With r²SCAN+rVV10 with HSE06 band edges, we obtain for Zn on Ag's site in AgZnInSe3 in Cm a (+/0) thermodynamic transition level above the valence band edge of 0.94 eV and a (+/0) thermodynamic transition level below the conduction band edge of 0.01 eV.